First-principles data

Calculations on tetragonal Mo1 Pt3 in P4/mmm with DFT-PBEsol yield a near-Fermi-level density of states (DOS, window half-width ≈ 0.4 eV) of 0.809 states/eV per atom. With r²SCAN+D4, we obtain for an atomically thin sheet of Ga6 S1 Se1 Te4 (remark: doubtful) an electron affinity of 3.64 eV.